crystal & symmetry & system & method & result & experiment \\
\hline
Sc2ReO5 & I4/m & spin-paired calculation & DFT (r2SCAN) & calculated Eg^dir 1.03 eV & - \\
LuSF & P4/nmm & - & r²SCANh & calculated Eg^dir 2.40 eV; mass density 8.18 g cm⁻³ & LuSF (hexagonal β, P63/mmc): density = 6.73 g/cm³ (X-ray density) \\
CsBe2F5 & P4132 & - & r²SCAN0 & calculated Eg^dir 10.85 eV; mass density 3.36 g cm⁻³; energy relative to the most stable decomposition products -15 meV per atom & - \\
Li2CuO2 & Immm & - & HSE06+D3 & calculated Eg^dir 4.01 eV; mass density 3.93 g cm⁻³ & density = 3.68 g/cm³ (single crystal, X-ray diffraction) \\
Ti2N2S & P-3m1 & - & hybrid DFT (HSE06) & calculated Eg^dir 1.38 eV & - \\
zinc-blende CdS & F-43m & - & hybrid DFT (HSE06) & calculated Eg^dir 2.14 eV & band gap = 2.4 eV (sphalerite) \\
Tl3Ag5Se4 & Pm & - & DFT-PBE & calculated Eg^dir 0.40 eV & - \\
Si3O5(OH)2 & C2 & - & r²SCAN+rVV10 & calculated Eg^dir 6.44 eV & - \\
Cu3TiO4 & Pnnm & - & DFT (r2SCAN) & calculated Eg^dir 0.84 eV & - \\
P3O4F5 & Cm & - & hybrid DFT (HSE06) & calculated Eg^dir 6.98 eV & - \\
BaMgZr2S6 & P-31m & - & hybrid DFT (HSE06) & calculated Eg^dir 2.83 eV & - \\
ZrBr2 & R3m & - & optB86b-vdW & calculated Eg^dir 1.33 eV & - \\
KI2 & I4/mmm & - & hybrid DFT (HSE06) & calculated Eg^dir 2.09 eV & - \\
Ba2Ge & Pnma & - & hybrid DFT (HSE06) & calculated Eg^dir 0.32 eV & - \\
ordered Zr0.5Ti0.5F3 & Fm-3m & - & hybrid DFT (HSE06) & calculated Eg^dir 2.19 eV; mass density 2.98 g cm⁻³ & - \\
Rb4CuAlTe4 & I222 & - & hybrid DFT (HSE06) & calculated Eg^dir 2.78 eV & - \\